Within rSCAN, tetragonal CdRbSb in P4/nmm, #129 (+2.4% (001) biaxial strain, out-of-plane dimension fixed) is found to have a calculated energy band gap of 0.00 eV.